Compound & Symmetry & Theory & Result \\
\hline
CoIr3 & P-6m2 & r2SCAN & log moment slope with log volume 1.02; hydrostatic bulk modulus 326 GPa \\
Ca2P2S6 & P21/c & HSE06 & computed band gap 4.2 eV \\
Zr2TiAgC & P4/mmm & r2SCAN & mean interband ε2 from 800 to 2500 nm 20 \\
Rb2LaNpTe4 & P2/m & r2SCAN+rVV10 & mean electron effective mass 0.64 m_e \\
Ti2Pd3Cu & P4mm & r2SCAN & interband ε2 (0.5 eV) 46; interband ε2 (0.75 eV) 25; interband ε2 (1 eV) 17; interband ε2 (1.25 eV) 13; interband ε2 (1.5 eV) 15; interband ε2 (2 eV) 19 \\
K3LiIrO4 & C2/c & r2SCAN & field gradient Vzz (Li) -0.103 ×10²¹ V/m²; field gradient's asymmetry (Li) 0.66; quadrupole coupling size (Li) 0.100 MHz; highest NQR line (Li) 0.053 MHz \\
Y2Pd5Ga5 & Pmmm & r2SCAN & absorption of a small sphere in water (400 to 700 nm) 24 μm²/μm³; absorption of a small sphere in water (700 to 1350 nm) 5.4 μm²/μm³ \\
Ba2Ag2Te3 & C2/m & r2SCAN+rVV10 & hole mass (along b) 0.23 m_e; hole mass (along c) 1.1 m_e; hole mass (normal to the bc plane) 2.4 m_e \\
La2RhCu & Amm2 & r2SCAN & reflectance (450 nm) 50 %; reflectance (550 nm) 53 %; reflectance (633 nm) 57 %; reflectance (650 nm) 58 % \\
SrCoAl2 & Cmcm & r2SCAN & reflectance (450 nm) 38 %; reflectance (550 nm) 44 %; reflectance (633 nm) 54 %; reflectance (650 nm) 56 % \\
Sc5Te6 & P-3m1 & r2SCAN+rVV10 & states at the Fermi level 0.51 per eV per atom \\
AgInGa & Pmmm & r2SCAN & interband ε2 (0.5 eV) 50; interband ε2 (0.75 eV) 65; interband ε2 (1 eV) 57; interband ε2 (1.25 eV) 43; interband ε2 (1.5 eV) 30; interband ε2 (2 eV) 28 \\